Simulation summary

r2SCAN meta-GGA gives a single bromine impurity atom in Ta₂VC₂ (space group R-3m, #166) a ΔH_sol(Br on C site) of 4.65 eV, a C-site substitutional solution enthalpy of Br at solute saturation of 6.33 eV and a relaxation volume of Br on the C site of 13.5 Å³.